DFT results

| Crystal | Space group | Functional | E_form [eV per atom] |
|---|---|---|---|
| EuHfO3Cl | C2/m | DFT (r2SCAN) | -3.3 |